First-principles data

| Formula | Case | Theory | Remark | Result |
|---|---|---|---|---|
| SiH2Cl2 adsorbed on the bare a-InGaZnO4 surface (a = amorphous) | coverage 0.86 per nm², intact | r2SCAN+rVV10 | one small patch, and a learned potential made the glass; at best metastable, as a reacted form is lower in r2SCAN+rVV10 | minimum Cl-Zn distance between adsorbate Cl and surface Zn 2.53 Å; largest change in Si-Cl bond length on adsorption 0.058 Å; largest change in Si-H bond length on adsorption -0.012 Å |
| AlCl3 on the bare (10-10) surface of wurtzite ZnO | coverage 0.75 per nm², intact | r2SCAN+rVV10 | - | minimum Cl-Zn distance between adsorbate Cl and surface Zn 2.35 Å; minimum Al-O distance between adsorbate Al and surface O 1.87 Å; largest change in Al-Cl bond length on adsorption 0.270 Å |
| MoOCl4 adsorbed on the Mo(110) surface precovered with 14.3 × 10^14 Zn atoms/cm² | 1.12 nm² cell | rev-vdW-DF2 | - | nearest surface Zn distance from adsorbate Cl 2.46 Å; r_max(Mo–Cl), adsorbate-internal bonds 2.43 Å; intramolecular Mo–O bond length of the adsorbed species 1.66 Å |